Calculated properties

r²SCAN run on CsTiTa2S6 in P-62m (remark: the magnetic order is undecided) finished: site magnetic moment (max.) = 0.61 Bohr magnetons, magnetization = 0.11 T, magnitude of the spin polarisation P at the Fermi energy = 50 %, ferromagnetic stabilization energy relative to the lowest competing magnetic order = 0.0 meV per magnetic atom
r²SCAN run on tetragonal Fe9B2As4 in I-42m finished: site magnetic moment (max.) = 2.45 Bohr magnetons, magnetization = 1.10 T, magnitude of the spin polarisation P at the Fermi energy = 23 %, ferromagnetic stabilization energy relative to the lowest competing magnetic order = -10 meV per magnetic atom
r²SCAN run on Sc7AlO12 in R-3, (21-31) surface finished: surface energy = 1.47 J/m2
r2SCAN+rVV10 run on hexagonal Li2H3IO6(10-11) surface in P63 finished: surface energy = 0.61 J/m2
LDA run on hexagonal CoIr2(20-21) surface in P63/mmc finished: surface energy = 3.04 J/m2
r2SCAN+rVV10 run on hexagonal KCu2Au3(30-31) surface in P6/mmm finished: surface energy = 1.04 J/m2
r2SCAN+rVV10 run on Bi-II finished: net magnetization = 0.00 μB/atom
r²SCAN run on Zr2Fe3Co in R-3m, (21-31) surface finished: surface energy = 2.42 J/m2
r²SCAN run on trigonal CaGaAlSiN4(0001) surface in P31 (remark: may be polar) finished: surface energy = 2.63 J/m2
r²SCAN run on orthorhombic PbO2 in Pbcn finished: ρ = 9.55 g/cc, E_compound − E_competing phases = 6 meV/atom, E_coh per atom = 3.79 eV atom⁻¹, density of states at the Fermi level = 0.02 per eV per atom [experimental value: PbO2 (P42/mnm): density 9.37 g/cm³ (298 K), cohesive energy 970.7 kJ/mol (298 K)]
HSE06 run on orthorhombic Li3Ba3Sm2ScO9 in Pnma (remark: 4f levels left out) finished: theoretical bandgap = 4.25 eV
r²SCAN run on Sc5Ni3 in P4/ncc, (211) surface finished: non-dissociative CH4 adsorption energy with the r2SCAN functional = -0.25 eV
r²SCAN run on TlHf2N3 in P21/m finished: net magnetization = 0.00 μB/atom
r²SCAN run on rhombohedral Hf11N12(0001) surface in R-3m finished: non-dissociative H2O adsorption energy with the r2SCAN functional = -0.38 eV
r²SCAN run on trigonal Ni6V2O9(2-1-14) surface in P-31c finished: surface energy = 1.11 J/m2
r²SCAN run on orthorhombic Zr2SiAsSe2 in Pmmm finished: bulk modulus K = 95 GPa